DFT results

DFT (r2SCAN) run on Ta₂Ge [I4/mcm, tetragonal] finished: formation energy per atom = -0.33 eV per atom
DFT (r2SCAN) run on ErMn6Sn6 [P6/mmm] finished: bulk elastic modulus = 65 GPa
DFT (r2SCAN) run on BeZn₄S₅ [I4̄, tetragonal] finished: calculated energy band gap = 3.23 eV
DFT (r2SCAN) run on In₂Ag₂Sr [Pnma, orthorhombic], (013) facet finished: surface formation energy = 0.74 J m⁻²
DFT (r2SCAN) run on ordered AlSb₀.₅As₀.₅ [I4̄2d, tetragonal] finished: bulk elastic modulus = 65 GPa
DFT (r2SCAN) run on anatase-type ZrO₂ finished: calculated energy band gap = 4.49 eV; vs experiment: ZrO2 (phase not stated): band gap 5.8 eV
DFT (r2SCAN) run on PtSc₂Ge [P2₁/m, monoclinic], neutral missing platinum atom finished: net magnetic moment of the vacancy supercell relative to the pristine supercell = 0.75 μ_B
r²SCAN+rVV10 run on Y3SiN2 [P63/mmc] finished: calculated energy band gap = 0.00 eV
DFT (r2SCAN) run on NiCoSb₂ [P3̄m1, trigonal] (remark: the magnetic order is undecided) finished: magnetic moment = 0.00 Bohr magnetons per atom
r²SCAN+rVV10 run on Sc2Si2O7 [P21/m] finished: magnetic moment = 0.00 Bohr magnetons per atom
DFT (r2SCAN) run on HfZn [Pm-3m] finished: formation energy per atom = -0.23 eV per atom
DFT (r2SCAN) run on Ta4MoC4 [I4/m] finished: modulus of rigidity (G) = 196 GPa, E-modulus = 480 GPa
DFT (r2SCAN) run on pre-perovskite TiPbO₃ finished: energy of the self-trapped hole level above the valence band maximum = 1.37 eV, energy gain upon hole self-trapping = 0.44 eV
r²SCAN+U run on Cs₃Cu₄HgS₈O₃₂ [P1, triclinic] (remark: the magnetic order is undecided) finished: maximum local moment m_max = 0.99 μ_B, ferromagnetic stabilization energy relative to the lowest competing magnetic order = 0.0 meV per magnetic atom
hybrid DFT (HSE06) run on Pr₂C₃N₆ [C2/m, monoclinic] (remark: 4f levels left out) finished: calculated lowest direct bandgap = 3.68 eV
DFT (r2SCAN) run on Hf₈C₂N₃ [C2/m, monoclinic], (101) facet finished: surface formation energy = 2.27 J m⁻²
r²SCAN+rVV10 run on stannite SnHgCu₂Se₄, (001) facet finished: surface formation energy = 0.41 J m⁻²
DFT (r2SCAN) run on GeSiTe₃ [P2₁/c, monoclinic], neutral missing tellurium atom, Te-rich regime finished: ΔE_f = 0.82 eV
r²SCAN+rVV10 run on CdMg₂Se₃ [Cmc2₁, orthorhombic], (310) facet finished: surface formation energy = 0.53 J m⁻²
hybrid DFT (HSE06) run on SnCa₂Br₆ [R3̄m, rhombohedral] finished: calculated lowest direct bandgap = 3.25 eV
r²SCAN+rVV10 run on Cs3GeTe3 [C2/c] finished: calculated energy band gap = 1.45 eV
HSE06+D3 run on InHg₂AgTe₄ [I4̄2m, tetragonal] finished: volume = 32.9 A^3/atom
hybrid DFT (HSE06) run on BiSbTe₃ [R3m, rhombohedral] finished: calculated lowest direct bandgap = 0.69 eV
hybrid DFT (HSE06) run on Nb₄Ba₃O₁₂ [Im3̄m, cubic] finished: volume = 13.8 A^3/atom
r²SCANh run on Ag₄₀LuSb₇S₃₂ [Cm, monoclinic] finished: magnetic moment = 0.00 Bohr magnetons per atom
r²SCAN+rVV10 run on NbTe₃ [P2₁/m, monoclinic], (101̄) facet finished: surface formation energy = 0.11 J m⁻²
the study of a defect (r²SCAN, against HSE06's band edges, with one trapped carrier's self-interaction removed) run on tetragonal VLaO₄ [I4₁/amd, tetragonal], substitutional sodium on the lanthanum site finished: defect formation energy E_f (E_F at midgap, most favorable chemical potentials) = 2.21 eV
DFT (r2SCAN) run on Zn₂Rh₃Sb [P3̄m1, trigonal], (101̄2) facet finished: E_vac − E_F = 4.76 eV
DFT (r2SCAN) run on RhW [Pmma, orthorhombic] finished: modulus of rigidity (G) = 151 GPa, E-modulus = 390 GPa
DFT (r2SCAN) run on WTaAgO₆ [R3, rhombohedral] finished: bulk elastic modulus = 140 GPa
r²SCAN+rVV10 run on MgAg₂GeSe₄ [I4̄, tetragonal], (101) facet (remark: may be polar) finished: surface formation energy = 0.51 J m⁻²
r²SCAN+rVV10 run on Cd3Te2S [Imm2] finished: volumetric mass density = 5.56 g/cm^3, E_hull (compound itself excluded from the hull) = 20 meV/atom, cohesive energy per atom = 2.60 eV per atom